{"compound": "Co4SiSb2", "space_group": "P63/mmc", "system": "(0001) slab", "method": "r2SCAN", "work function [eV]": 3.7}
{"compound": "CaF2-type NiSi2", "system": "(111) slab, sites: 1", "method": "RPA, on RPBE's structures", "adsorption energy of H in the RPA [eV]": -0.20, "adsorption energy of CO in the RPA [eV]": 0.32, "adsorption energy of H less that of CO in the RPA [eV]": -0.51}
{"compound": "BaYO2", "space_group": "P63/mmc", "method": "r2SCAN+rVV10", "remark": "the magnetic order is undecided", "largest atomic moment [μB]": 0.16, "magnetisation [T]": 0.11, "size of the spin polarisation at Fermi level [%]": 4}
{"compound": "CsBa14GdNi16O32", "space_group": "Pm", "method": "r2SCAN+U", "shear modulus [GPa]": 27, "Young's modulus [GPa]": 72}
{"compound": "V", "space_group": "Im-3m", "system": "(411) surface", "method": "r2SCAN", "surface energy [J/m2]": 2.8, "measured": "V (bcc, Im-3m): mean surface energy 2.5 J/m²"}
{"compound": "Mg2SeS", "space_group": "Pmmn", "method": "DD-RSH-CAM with spin-orbit coupling", "theoretical excess of the least direct gap over the band gap by DD-RSH-CAM [eV]": 0.06}
{"compound": "Ni3IrPt2", "space_group": "C2/m", "method": "r2SCAN", "shear modulus [GPa]": 120, "Young's modulus [GPa]": 308}
{"compound": "MnRuIrSi", "space_group": "F-43m", "method": "r2SCAN", "density [g/cm³]": 11.97, "energy above competing phases [meV/atom]": 10, "cohesive energy [eV/atom]": 5.91, "states at Fermi level [per eV per atom]": 0.36}
{"compound": "Ga8Al7PbAs15S", "space_group": "Cm", "method": "HSE06", "formation energy [eV/atom]": -0.5}
{"compound": "MnSn2O6", "space_group": "P42/mnm", "method": "r2SCAN+U", "bulk modulus [GPa]": 216}
{"compound": "ZnGaON", "space_group": "R3m", "method": "r2SCAN+rVV10", "bulk modulus [GPa]": 177}
{"compound": "Sr3Ca2As3", "space_group": "P63/mcm", "method": "r2SCAN+rVV10", "bulk modulus [GPa]": 43}
{"compound": "TlNi2GeVO7", "space_group": "R-3", "system": "(0001) slab", "method": "r2SCAN+U", "surface energy [J/m2]": 0.1}
{"compound": "CuSeO4", "space_group": "P-1", "system": "(001) slab", "method": "r2SCAN+U+rVV10", "ionization energy [eV]": 8.2}
{"compound": "Tl3TeO3F3", "space_group": "R3m", "system": "(10-17) slab", "method": "r2SCAN", "surface energy [J/m2]": 0.1}
{"compound": "MgGeN2", "space_group": "I-42d", "method": "r2SCAN", "volume [Å³/atom]": 12}